{"formula": "TiTaO4 (0 1 0)", "sg": "Cmmm, #65", "case": "film thickness 6.8 Å", "xc": "vdW-DF-C09", "remark": "doubtful: it includes the strain energy of another functional's geometry", "surface energy [J/m²]": 0.87}
{"formula": "CaF2 (1 1 1)", "sg": "Fm-3m, #225", "case": "film thickness 12.6 Å", "xc": "DFT-PBE", "surface energy [J/m²]": 0.41, "expt.": "surface energy = 0.45 J/m² (fluorite, single crystal, (111) face, cleavage)"}
{"formula": "KH2N", "sg": "P42/ncm", "case": "(100) surface, 5.0 Å film", "xc": "DFT-PBEsol", "surface energy [J/m²]": 0.11}
{"formula": "Ru (0001)", "case": "film thickness 6.4 Å", "xc": "DFT-PBE", "surface energy [J/m²]": 2.55}
{"formula": "GaLi2 (0 1 0)", "sg": "Cmcm, #63", "case": "film thickness 14.0 Å", "xc": "DFT-PBEsol", "surface energy [J/m²]": 1.31}
{"formula": "NbSiC2 (10-10)", "sg": "P63mc, #186", "case": "film thickness 13.7 Å", "xc": "DFT-PBE", "remark": "doubtful: it includes the strain energy of another functional's geometry", "surface energy [J/m²]": 1.41}
{"formula": "rock-salt ZrN (0 0 1)", "case": "film thickness 9.2 Å", "xc": "DFT-PBEsol", "remark": "doubtful: it includes the strain energy of another functional's geometry", "surface energy [J/m²]": 1.68}
{"formula": "Mg2CdZnS4", "sg": "R-3m", "case": "(11-20) surface, 3.7 Å film", "xc": "LAK", "remark": "doubtful: it includes the strain energy of another functional's geometry", "surface energy [J/m²]": 0.32}